Simulation summary

According to r²SCAN+rVV10, Co/Mo(211) (single adatom) (remark: functionals disagree on its spin; the slab's magnetism may be an artefact) has a nearest Mo neighbor distance at the minimum-energy binding site of 2.39 Å, an adsorption height at the most stable site, measured from the clean surface's topmost atom of 1.11 Å, a Bader charge at the preferred adsorption site of -0.27 e and a magnitude of the Hirshfeld atomic spin population N↑ − N↓ of the adatom at the minimum-energy site of 1.96 μ_B.